{"compound": "A15 SnMo3", "space_group": "Pm-3n, #223", "system": "Bi replacing Sn, 1 out of 8", "method": "LDA", "remark": "doubtful: it includes the strain energy of another functional's geometry", "substitutional energy [eV]": 1.76}
{"compound": "ZnCu2GeTe4", "space_group": "I-4, #82", "system": "Sn replacing Te, 1 out of 16", "method": "r²SCAN", "lattice parameter a [Å]": 6.010, "length of lattice vector c [Å]": 12.04, "average bond length at the dopant site (4 nearest neighbors) [Å]": 2.623, "change in average atomic volume [%]": -0.111}